Q: What does HSE06 give for YAlCO(11-20) (space group R-3m) (5.2-Å-thick slab)?
A: The ionization energy is 3.6 eV.